DFT results

* amorphous multicomponent oxide with In, Ga and Zn cations in a mole ratio of 3:2:1, In atom (neighbours O at 2.05, 2.11, 2.11, 2.22 and 2.26 Å; nearest metal Ga at 2.91 Å; 2.28 Å from the defect) at an O vacancy (charge +2; the missing O was bonded to 1 In and 2 Ga; nearest metals In at 2.3 Å, Ga at 2.3 Å, Ga at 2.4 Å, In at 2.9 Å and In at 3.4 Å): LAK ΔSCF on r2SCAN geometries (remark: not checked against measurements; a learned potential made the glass; includes a lasting rearrangement of the glass; without the cell's charged background, about 0.2 eV higher per unit of positive charge) In 3d binding energy relative to the average for indium in the defect-free film 0.50 eV
* amorphous InGaO_x (In/Ga = 2/1), Ga atom (bonded to 4 O; to 5 O without the defect; 3.80 Å from the defect) at interstitial H (charge -1; as a hydroxyl; nearest metals In at 2.4 Å, In at 2.5 Å, In at 2.5 Å, In at 2.6 Å and Ga at 3.0 Å): HSE06 on r2SCAN geometries (remark: such values missed their lab check; a learned potential made the glass; metals trap two of the electrons, and in HSE06 such forms are almost never as stable as charge +1; includes a lasting rearrangement of the glass; the sign means little, as η is near 1) ⁷¹Ga quadrupole coupling constant (C_Q) 18.1 MHz